m-ZrO$_{2}$ (001) slab in vacuum (P21/c, 6 cation layers), surface loading of 3 H$_{2}$O for every 27 Å² of each face; one-shot HSE06 on r2SCAN+rVV10 orbitals and geometries (remark: not checked against measurements; sensitive to the arrangement of H); ionization energy shift with respect to the bare film (referenced to the bulk band edge, average of both faces) -1.51 eV
free-standing (100) slab of polar orthorhombic (Pca21) HfO$_{2}$ with 6 cation layers, polarization along c, NH substituted for O on both surfaces, 1 per surface per 25 Å² cell; HSE06 on r2SCAN+rVV10 geometries (remark: not checked against measurements; the bare film is only metastable; sensitive to the arrangement of H); ionization energy shift with respect to the bare film (referenced to the bulk band edge, average of both faces) -1.12 eV
free-standing (011) slab of polar orthorhombic (Pca21) Hf$_{0.5}$Zr$_{0.5}$O$_{2}$ with 8 cation layers, polar c axis, alternate Hf and Zr layers, O-rich positive face and O-poor negative face, 1 O²⁻ added and 1 O²⁻ removed respectively per 37 Å² cell; r2SCAN+rVV10 (remark: not checked against measurements; the bare film is only metastable; it may have no barrier to the lower form; only metastable); ionization energy shift with respect to the bare film (referenced to the bulk band edge, average of both faces) 0.25 eV